Simulation summary

We ran LAK on a neutral F vacancy in RbNaF2 (R-3m) (28-atom cell, from the pure elements) (remark: doubtful: it includes the strain energy of another functional's geometry) and found that its defect formation enthalpy ΔHf is 6.73 eV. When neutral antisite Se on the Ga sublattice (site 2 of 2) in γ-GaSe (-1% biaxial (0001) strain, 28-atom supercell, Ga-rich conditions) is calculated with LDA (remark: doubtful: it includes the strain energy of another functional's geometry), the defect formation enthalpy ΔHf is 3.93 eV. When a neutral Hf vacancy in rhombohedral HfTaC₂ (R-3m, #166) (28-atom cell, μi = μi(pure element)) is calculated with MACE-MPA-0 (machine-learned potential), the defect formation enthalpy ΔHf is 5.86 eV. We ran r2SCAN on a neutral N vacancy (site 6 of 6) in monoclinic HfZr₂N₃ (Cm, #8) (36-atom cell, μi = μi(pure element)) and found that its defect formation enthalpy ΔHf is 3.68 eV.